{"formula": "Hf3Pd12Au", "sg": "P4/mmm, No. 123", "xc": "r²SCAN", "formation energy [eV per atom]": -0.7}
{"formula": "Sc2RuSi2", "sg": "C2/m, No. 12", "xc": "r²SCAN", "formation energy [eV per atom]": -0.9}